First-principles data

At the r2SCAN shifted to the HSE06 gap level, CuBSeS (space group I2₁2₁2₁) shows a calculated blueshift of the absorption onset from the bandgap of 0.53 eV, a photon energy at which the direct absorption coefficient reaches 10 μm⁻¹ of 3.62 eV, a direct absorption coefficient at 589 nm of 0.00 per μm and an ideal PCE at 0.5 μm absorber thickness (direct transitions only) of 3.3 %. At the r2SCAN shifted to the HSE06 gap level, Mg₂Li₃SbS₆ (space group C2/m) shows a calculated blueshift of the absorption onset from the bandgap of 0.41 eV, a photon energy at which the direct absorption coefficient reaches 10 μm⁻¹ of 2.40 eV, a direct absorption coefficient at 589 nm of 0.13 per μm and an ideal PCE at 0.5 μm absorber thickness (direct transitions only) of 14.6 %. According to r2SCAN+rVV10 shifted to the HSE06 gap, Bi₂Se₃ (space group R-3c) has a calculated blueshift of the absorption onset from the bandgap of 0.36 eV, a photon energy at which the direct absorption coefficient reaches 10 μm⁻¹ of 1.87 eV, a direct absorption coefficient at 589 nm of 35 per μm and an ideal PCE at 0.5 μm absorber thickness (direct transitions only) of 21.9 %. At the r2SCAN+rVV10 shifted to the HSE06 gap level, Sr3GeH2 (space group Cmcm) shows a calculated blueshift of the absorption onset from the bandgap of 0.13 eV, a photon energy at which the direct absorption coefficient reaches 10 μm⁻¹ of 1.51 eV, a direct absorption coefficient at 589 nm of 54 per μm and an ideal PCE at 0.5 μm absorber thickness (direct transitions only) of 22.5 %. According to r2SCAN shifted to the HSE06 gap+SOC, Sr₅PoSe₄ (space group I4/m) has a calculated blueshift of the absorption onset from the bandgap of 0.32 eV, a photon energy at which the direct absorption coefficient reaches 10 μm⁻¹ of 3.55 eV, a direct absorption coefficient at 589 nm of 0.00 per μm and an ideal PCE at 0.5 μm absorber thickness (direct transitions only) of 7.6 %. According to r2SCAN shifted to the HSE06 gap, Ag3OF2 (space group C2/m) has a calculated blueshift of the absorption onset from the bandgap of 0.18 eV, a photon energy at which the direct absorption coefficient reaches 10 μm⁻¹ of 1.51 eV and an ideal PCE at 0.5 μm absorber thickness (direct transitions only) of 27.5 %. At the r2SCAN+U+rVV10 shifted to the HSE06 gap level, MnCuCsCl₅ (space group C2/c) shows a calculated blueshift of the absorption onset from the bandgap of 0.08 eV, a photon energy at which the direct absorption coefficient reaches 10 μm⁻¹ of 1.48 eV, a direct absorption coefficient at 589 nm of 12 per μm and an ideal PCE at 0.5 μm absorber thickness (direct transitions only) of 30.3 %. At the r2SCAN shifted to the HSE06 gap level, LiEu₂AlC₄N₈ (space group C2/c) shows a calculated blueshift of the absorption onset from the bandgap of 0.04 eV, a photon energy at which the direct absorption coefficient reaches 10 μm⁻¹ of 2.71 eV, a direct absorption coefficient at 589 nm of 0.00 per μm and an ideal PCE at 0.5 μm absorber thickness (direct transitions only) of 15.3 %.